Calculated properties

a-SiO2 (4.1 OH/nm²), C atom (in C2H6ClSi; bonded to 3 H and Si; one of 2 alike) of the adsorbed product of the step O-H* + SiMe3Cl → O-SiMe2Cl* + CH4, coverage 0.69 per nm²; HSE06 ΔSCF on r2SCAN+rVV10 geometries (remark: not checked against measurements; one small patch, and a learned potential made the glass; the surface is metastable, as it has a lower form; the product may have lower forms); core-level C 1s binding-energy shift (relative to C bonded to 3 H and Si in gaseous SiMe3Cl): 0.03 eV